| formula | symmetry | system | functional | remark | result |
|---|---|---|---|---|---|
| LaAg3In2 | P63/mmc | (10-10) facet, slab thickness = 8.3 Å | HSE06 hybrid DFT | doubtful | density of states within about 0.2 eV of the Fermi level 0.419 states/eV per atom |
| Zr2TiNbN4 | P4mm | (110) facet, slab thickness = 4.4 Å | HSE06 hybrid DFT | - | density of states within about 0.2 eV of the Fermi level 0.475 states/eV per atom |
| Y3Pd2Zn | P-3m1 | (10-10) surface, 12.8 Å film | HISS | - | density of states within about 0.2 eV of the Fermi level 0.513 states/eV per atom |
| Ta3Mo | Immm | - | r2SCAN meta-GGA | - | density of states within about 0.2 eV of the Fermi level 0.878 states/eV per atom; mean Fermi velocity 4.965 10⁵ m/s |
| Y2Pd6Sb3 | P-62m | (10-10) facet, slab thickness = 6.6 Å | r2SCAN+SOC | - | density of states within about 0.2 eV of the Fermi level 0.648 states/eV per atom |
| Ba3Mg2 | P4/mmm | - | HLE17 | - | density of states within about 0.2 eV of the Fermi level 1.160 states/eV per atom |
| Mg2AuAg | Fm-3m | (110) facet, slab thickness = 11.5 Å | TM | - | density of states within about 0.2 eV of the Fermi level 0.372 states/eV per atom |
| Ti4CN3 | P2/c | (110) facet, slab thickness = 7.6 Å | DFT (PBEsol) | - | density of states within about 0.2 eV of the Fermi level 0.299 states/eV per atom |
| Fe5NiAl6 | Cmmm | (010) facet, slab thickness = 12.1 Å | MS-PBEl | - | density of states within about 0.2 eV of the Fermi level 0.570 states/eV per atom; spin polarisation near the Fermi level -6.23 %; largest spin moment on one atom 2.304 μB |
| Ag2Cu3 | R-3m | (10-11) facet, slab thickness = 9.4 Å | vdW-DF-cx | - | density of states within about 0.2 eV of the Fermi level 0.274 states/eV per atom |
| Pd2Te | I4/mmm | (001) facet, slab thickness = 12.3 Å | vdW-DF3-opt2 | - | density of states within about 0.2 eV of the Fermi level 0.559 states/eV per atom |
| Ti4Mo | I4/m | (100) surface, 10.7 Å film | DFT (PBEsol) | - | density of states within about 0.2 eV of the Fermi level 1.550 states/eV per atom |
| YPt2In | P21/m | (010) facet, slab thickness = 8.7 Å | HSE06 hybrid DFT | - | density of states within about 0.2 eV of the Fermi level 0.344 states/eV per atom |
| ZrNbSn | I4/mmm | - | HSE06 hybrid DFT | - | density of states within about 0.2 eV of the Fermi level 0.416 states/eV per atom |
| BaLa2Pt | R-3m | (11-20) surface, 4.2 Å film | optB88-vdW | - | density of states within about 0.2 eV of the Fermi level 1.365 states/eV per atom |
| W2Se3Te | Pm | sheet, 2 layers | rev-vdW-DF2 | - | density of states within about 0.2 eV of the Fermi level 0.171 states/eV per atom |
| WCo | R-3m | (10-10) surface, 3.9 Å film | r2SCAN meta-GGA | - | density of states within about 0.2 eV of the Fermi level 0.866 states/eV per atom; spin polarisation near the Fermi level -8.11 %; largest spin moment on one atom 1.899 μB |
| CrTaC2 | P4/mmm | (110) facet, slab thickness = 4.3 Å | v2-sregTM | - | density of states within about 0.2 eV of the Fermi level 0.642 states/eV per atom |
| LaPd4Ge2 | P42/mnm | (001) surface, 3.9 Å film | HSE06 hybrid DFT | doubtful | density of states within about 0.2 eV of the Fermi level 0.670 states/eV per atom |
| Sc6RuGe2 | P-62m | (10-10) surface, 6.2 Å film | DFT (PBEsol) | - | density of states within about 0.2 eV of the Fermi level 0.965 states/eV per atom |
| BaPtZn3 | Cmc21 | (110) surface, 8.1 Å film | DFT (PBEsol) | doubtful | density of states within about 0.2 eV of the Fermi level 0.372 states/eV per atom |
| Hf3Sb | I-4 | (110) facet, slab thickness = 15.7 Å | r2SCAN meta-GGA | - | density of states within about 0.2 eV of the Fermi level 0.778 states/eV per atom |
| IrIn5 | I4/mcm | (100) surface, 7.1 Å film | BEEF-vdW | - | density of states within about 0.2 eV of the Fermi level 0.487 states/eV per atom |
| MgZr4Cu | P4/mmm | (110) facet, slab thickness = 8.8 Å | HISS | doubtful: the average over energy may be far from the value at the Fermi level itself, and can even change the other way | density of states within about 0.2 eV of the Fermi level 0.654 states/eV per atom |
| CaZr4Zn5 | P4/mmm | (110) facet, slab thickness = 9.5 Å | HSE06 hybrid DFT | - | density of states within about 0.2 eV of the Fermi level 0.550 states/eV per atom |
| MgSc3Fe2 | P4/mmm | - | DFT-LDA | - | density of states within about 0.2 eV of the Fermi level 1.042 states/eV per atom |
| Y4AgZn | P4/mmm | - | r2SCAN+D3(BJ)-ATM | - | density of states within about 0.2 eV of the Fermi level 1.309 states/eV per atom |
| BaCuSe2 | P4/nmm | - | MS1 | - | density of states within about 0.2 eV of the Fermi level 0.327 states/eV per atom |
| Zr3GaN | Cmcm | (110) facet, slab thickness = 9.7 Å | DFT-LDA | - | density of states within about 0.2 eV of the Fermi level 0.889 states/eV per atom |
| Hf2Ni2Au | P4/mbm | - | DFT-LDA | - | density of states within about 0.2 eV of the Fermi level 0.569 states/eV per atom |
| SrCuPtGe2 | I-4m2 | (100) facet, slab thickness = 6.4 Å | r2SCAN+SOC | doubtful | density of states within about 0.2 eV of the Fermi level 0.493 states/eV per atom |
| Mg2Y3Sc | P4/mmm | - | v2-sregTM | - | density of states within about 0.2 eV of the Fermi level 1.454 states/eV per atom |